Computed values

HSE06 gives the (110) surface of AuInSn in F-43m (4.7 Å film) (remark: doubtful: it includes the strain energy of another functional's geometry) a surface formation energy of 0.60 J/m².

PBEsol gives Zr substituting for Ta (15-fold site) in Ta7Ir6 in R-3m (1 in 28) a DOS within ~0.4 eV of EF of 0.822 states/eV per atom.

PBEsol predicts that the neutral point defect V(Te) (site 1 of 4) in Zn₅HgTe₆ in R3 (24-atom supercell) has a theoretical widest band gap in the vicinity of the Fermi level of 1.123 eV and a theoretical energy gap between occupied and unoccupied states of 1.123 eV.

BEEF-vdW predicts that AlGa₇P₂Sb₆ in R3m has a formation energy of -0.18 eV/atom.